Computed values

A C atom (in C6H16HfN2; bonded to 2 H, N and C; one of 2 alike) of the adsorbed product of the step O-H* + O-Hf(NEtMe)3* → (O)2Hf(NEtMe)2* + HNEtMe (earlier: Hf(NEtMe)4 binds at O-H and loses NEtMe as HNEtMe) on hydroxyl-covered monoclinic ZrO<sub>2</sub>(-111) with a bridging OH density of 4.5 × 10¹⁴ cm⁻² (coverage 0.75 per nm²) was studied in r²SCAN ΔSCF on r²SCAN+rVV10 geometries (remark: not checked against measurements; the product may have lower forms), where its C 1s chemical shift referenced to the carbon atom bonded to 2 H, N and C in the free tetrakis(ethylmethylamido)hafnium molecule equals -0.79 eV, its ΔE<sub>IS</sub>(C 1s) relative to C bonded to 2 H, N and C in gaseous Hf(NEtMe)4 equals 0.06 eV and its final-state (screening) contribution to the C 1s core-level shift relative to C bonded to 2 H, N and C in gaseous Hf(NEtMe)4 equals -0.85 eV.
Within HSE06 ΔSCF on r²SCAN geometries, Tc on C's site in C in Fd-3m (charge -1, atom: C with 3 C at 1.50 Å and 1 Tc at 1.82 Å, 1.8 Å from the defect) (remark: such values missed their lab check; one k-point can split like atoms by about 0.3 eV) is found to have a ΔE<sub>B</sub>(C 1s) relative to the perfect crystal of -2.91 eV.
Within PBEsol ΔSCF on r²SCAN+rVV10 geometries, a C atom (bonded to 2 H, C and P) of intact adsorbed BuPO3H2 on clean Ru(0001) surface (coverage 0.63 per nm²) (remark: not checked against measurements) is found to have a core-level C 1s binding-energy shift (relative to C bonded to 2 H, C and P in gaseous BuPO3H2, after adding the adsorbate-free surface's work function) of -0.81 eV.
Within r²SCAN ΔSCF on r²SCAN+rVV10 geometries, a C atom (in C5H16NSi, which has no bond to the surface; bonded to 3 H and Si; C-Si 1.85 Å; one of 2 alike) of reacted SiMe3(NMe2) (turned into C5H16NSi (with H from the slab, with no bond to the surface)) on α-quartz SiO<sub>2</sub>(10-10) with 7.6 vicinal silanols per nm² (coverage 0.76 per nm²) (remark: not checked against measurements; other products may be lower) is found to have a C 1s BE shift referenced to C attached to 3 H and one Si in TMSDMA vapor of 0.75 eV, an initial-state contribution to ΔE<sub>B</sub>(C 1s), referenced to the C site with one Si and 3 H neighbors in (CH3)3SiN(CH3)2(g) of 1.48 eV and a C 1s binding energy shift due to final-state screening (reference: carbon attached to 3 H and one Si in an isolated SiMe3(NMe2) molecule) of -0.73 eV.